Computed values

Cs2TlCuVTe4 in P212121, orthorhombic by DFT-r2SCAN -> percentage of the positive CTE contribution offset by negative-Grüneisen modes at 300 K (r2SCAN) 0.00 %
Mg2Cd2Te3I2 in I-4m2 by rev-vdW-DF2 -> formation energy -0.70 eV per atom
hexagonal La2O3 in P-3m1, temperature: 300 by DFT-r2SCAN -> lattice thermal conductivity along [001] at 300 K obtained by solving the BTE with r2SCAN force constants 3.99 W/(m·K)
BeAlB4 in Cmcm by rev-vdW-DF2 -> atomic volume 8.1 Å3/atom
Na4Tl4Al6Si6O24BrF in R3, rhombohedral by Boltzmann equation in the hybrid HSE06 -> relative coherence contribution to the lattice thermal conductivity at 300 K (HSE06) 47 %, κph anisotropy ratio (max/min, 300 K, HSE06-BTE) 1.02, lowest directional lattice thermal conductivity at 300 K from the Boltzmann transport equation with HSE06 1.26 W/(m·K), mean relative phonon linewidth at 300 K (HSE06) 5.2 %, mean phonon thermal conductivity at 300 K from Boltzmann transport with the HSE06 hybrid functional 1.28 W/(m·K)
Re3CN in P-3m1, trigonal by DFT-r2SCAN -> density 17.37 g/cm3, formation energy with respect to competing phases 111 meV per atom, cohesive energy of the solid 6.98 eV per atom, N(EF) 0.38 per eV per atom
Hf3CN in R3m, rhombohedral, (01-18) facet by DFT-PBEsol -> surface energy γ 2.08 J m-2
alpha-Ga4GeO8 by DFT-r2SCAN -> computed Eg 3.06 eV
Mn3O4 in I41/amd by r²SCAN+U -> density 4.80 g/cm3, formation energy with respect to competing phases -57 meV per atom [measured: density 4.82 g/cm³]
SrMn2O3 in Immm, orthorhombic by r²SCAN+U, Reuss's bound at 300 K -> Reuss bound on the bulk modulus at T = 300 K calculated with r²SCAN+U 107.0 GPa
TlGa5Te8 in P2, monoclinic by r²SCAN+rVV10 -> magnetization M 0.00 Bohr magnetons per atom
K2SnNb3O9 in P3m1, trigonal by DFT-PBEsol -> density 5.32 g/cm3, N(EF) 0.17 per eV per atom